Computed values

DFT-PBEsol run on ordered AgAl0.5In0.5O2 (No. 12) (remark: doubtful: it relaxed to a cell whose proportions differ from the given one's by over 8%) finished: harmonic average of the effective mass of holes over crystal directions = 1.027 m0, Hill shear modulus = 44.46 GPa, modulus of elasticity (Hill average) = 120.7 GPa, Γ-point frequency of the computational cell's topmost phonon branch = 647.4 cm⁻¹, mixing energy relative to AgAlO2 and AgInO2 in the R-3m structure = 52.43 meV/atom, Poisson's ratio from the Hill-averaged bulk and shear moduli = 0.357